| formula | space group | functional | spin magnetic moment of Os [μB] |
|---|---|---|---|
| KOs₂O₆ | Fd-3m | HSE06 | 1.06 |
| C14 LaOs₂ | - | RPBE | 0.00 |